compound & space group & case & functional & remark & result & experimental value \\
\hline
pyrochlore lanthanum hafnate & Fd$\bar{3}$m & - & r²SCAN & - & formation energy -3.85 eV/atom & - \\
6H-cadmium iodide & P$\bar{3}$m1 & - & PBE+D3(BJ) & - & formation energy -0.88 eV/atom & CdI2 (hexagonal): formation enthalpy -203.3 kJ/mol (298 K) \\
NiAgCu2 & P21/m & - & MACE-MPA-0 (machine-learned potential) & without LO-TO splitting & highest zone-center phonon 258 cm-1 & - \\
Ba$_2$F$_2$ClI & P4mm & - & PBEsol & - & volume 26.2 Å³/atom & - \\
Pb2SSe & R-3m & (11-20) surface, 8.5 Å film & PBEsol & - & mean distance to the nearest neighbour 2.758 Å; distance between the film's outermost nuclei 6.296 Å; shortest distance between two atoms 2.723 Å & - \\
SrSnNCl & R3m & Tl substituting for Sr (Tl$_{\mathrm{Sr}}$), 25% Tl & PBE+D3(BJ) & - & lattice constant a 3.676 Å; lattice constant c 22.45 Å; mean distance from the doped site to its 6 nearest neighbours 2.892 Å; change in volume per atom -1.768 % & - \\
CsFe$_2$SiAs & I4mm & - & PBE & doubtful: it includes the strain energy of another functional's geometry & formation energy -0.06 eV/atom & - \\
TiPBr & Pmmn & two-dimensional (2D) nanosheet, 1 layer & LDA & doubtful & density of states within about 0.2 eV of the Fermi level 0.185 states/eV per atom & - \\
wurtzite aluminum phosphide & P6$_3$mc & (10$\bar{1}$0) surface plane, 13.3 Å film & LDA & - & ionization potential 5.82 eV & - \\
SnSb$_2$Te$_4$ & R$\bar{3}$m & two-dimensional (2D) nanosheet, 1 layer & rev-vdW-DF2 & - & electron affinity 4.44 eV & - \\
Bi$_3$SbS$_2$Te$_3$Se & Cm & - & optB88-vdW & - & formation energy -0.32 eV/atom & - \\
arsenic triselenide & C2/m & neutral Se on the As site (Se$_{\mathrm{As}}$) (3-fold site), 30-atom cell, Se-rich & PBE+D3(BJ) & - & formation energy 0.79 eV & - \\
Fe & I4/mmm & under +3% of biaxial strain in the (001) plane & LDA & - & density of states within about 0.4 eV of the Fermi level 1.070 states/eV per atom; spin polarisation near the Fermi level 29.61 %; largest spin moment on one atom 2.175 μB & unstrained Fe (γ (fcc)): ordered moment 0.7 μB (for Fe, precipitates in fcc copper, 1.5-4.6 K, neutron diffraction) \\
SrCdSnH$_2$ & P3m1 & - & PET-OMat-S (machine-learned potential) & without LO-TO splitting & highest zone-center phonon 1301 cm-1 & - \\
NiAs-type IrSn & P63/mmc & (11-20) surface, 4.0 Å film & PBEsol & doubtful: it includes the strain energy of another functional's geometry & surface energy 1.61 J/m2 & - \\
manganese phosphorus trisulfide & C2/m & two-dimensional (2D) nanosheet, 1 layer & optB88-vdW & not the ground state & magnetic moment 1.00 μB/atom & - \\